1. amorphous InGaZnO4, Zn atom (bonded to 4 O; 2.90 Å from the defect) at interstitial H (charge -1; as a hydroxyl; nearest metals Zn at 2.4 Å, Ga at 2.5 Å, Ga at 2.7 Å, Zn at 2.9 Å and Zn at 2.9 Å): LAK on r2SCAN geometries (remark: such values missed their lab check; a learned potential made the glass; it may ionize in a larger cell; metals trap two of the electrons, and in HSE06 such forms are almost never as stable as charge +1) C_Q(⁶⁷Zn) 27.1 MHz
2. amorphous In-Zn oxide (In:Zn = 1:3), Zn atom (bonded to 3 O; to 4 O without the defect; 1.50 Å from the defect) at an O vacancy (charge 0; the missing O was bonded to 2 In and 2 Zn; nearest metals Zn at 1.5 Å, In at 1.9 Å, In at 2.4 Å, Zn at 2.6 Å and Zn at 3.0 Å): DFT (r2SCAN) (remark: such values missed their lab check; a learned potential made the glass; it may ionize in a larger cell; includes a lasting rearrangement of the glass) C_Q(⁶⁷Zn) -11.2 MHz, quadrupole asymmetry parameter η 0.45
3. amorphous In-Ga-Zn oxide (In:Ga:Zn = 1:3:6), Zn atom (bonded to 4 O at 1.94 to 2.03 Å), defect-free, quenched sample 3: HSE06 on r2SCAN geometries (remark: such values missed their lab check; a learned potential made the glass) C_Q(⁶⁷Zn) 14.6 MHz
4. amorphous phase of In-Ga-Zn-O with 1:1:4 cation stoichiometry, Zn atom (bonded to 4 O; 3.21 Å from the defect) at an O vacancy holding two H (charge +2; as one H on metal and a hydroxyl; the missing O was bonded to 1 Ga and 2 Zn; nearest metals Ga at 1.8 Å, Zn at 1.9 Å, Zn at 2.9 Å, Ga at 3.3 Å and Zn at 3.4 Å): LAK on r2SCAN geometries (remark: such values missed their lab check; a learned potential made the glass; the sign means little, as η is near 1) C_Q(⁶⁷Zn) 14.6 MHz